First-principles data

gaseous cyclo[C(CH3)(SiH3)CHCHCHCH] was studied in PBE0-D3(BJ), where its longest Si–H bond distance equals 1.49 Å.